DFT results

At the B3LYP-D4/C-PCM with no outer waters level, Co(C4H13N3)(H2O)3²⁺ (aq) (octahedral, quartet, ligand bound by 3 amine N; ligand, in any protonation state: diethylenetriamine) shows a shortest bond length from Co to the ligand's amine N of 2.137 Å, a longest bond length from Co to the ligand's amine N of 2.171 Å, a shortest Co–Ow bond distance of 2.150 angstrom and a d_max(Co–OH2) of 2.204 angstrom.